First-principles data

crystal, case, method, remark, difference in electron barrier height averaged over both contacts (upward minus downward polarisation) [eV], [E(P↑) − E(P↓)]/A [J/m^2]
"TaN/o-Hf0.5Zr0.5O2/TaN stack in short circuit ((001)-oriented Pca2_1 film, Ta-terminated (111) electrodes)", "8 cation planes thick, ordered alloy, rock-salt TaN strained to fit the film, abrupt single-domain model, polarization counted from cubic fluorite, with 1/2 O added for each outermost cation at its top interface", LDA on r2SCAN+rVV10 geometries, not checked against measurements; an electrode reconstructed, -0.16, 0.36
(0001)-oriented wurtzite Al0.67Sc0.33N between shorted (110)-oriented molybdenum electrodes, "8 cation planes thick, ordered alloy with zigzag chains of the rarer cation, bcc Mo strained to fit the film, single domain, with Ga in place of all the outermost cations at its top interface", PBEsol on r2SCAN+rVV10 geometries, not checked against measurements; an interface reacted, 0.37, -0.66